Simulation summary

Nb2Mo2CN3 (P3m1), at 3 GPa by DFT (PBEsol) -> volume 10 Å³ per atom
La5RuSe4 (I4/m) by HSE06 hybrid DFT -> density of states within about 0.2 eV of the Fermi level 0.587 states/eV per atom
Sr3CaAg8 (C2), at 2 GPa by r2SCAN meta-GGA -> longest distance from Ag to its first shell of neighbours 3.479 Å, change in volume -3.735 %
Pt3Fe3Cu2 (Cmmm) by HSE06 hybrid DFT -> net moment 1.4 μB per atom